{"compound": "Lu8Zr7N6", "space_group": "R-3m", "method": "r2SCAN", "atomic volume [Å^3/atom]": 18.3}